gaseous Pt(CO)3(NMe3)⁺, doublet, cation of: tricarbonyl(trimethylamine)platinum
functional: ωB97X-D3(BJ)
max. Hirshfeld spin population per carbonyl ligand: 0.14
Hirshfeld α−β population on the NMe3 ligand: 0.12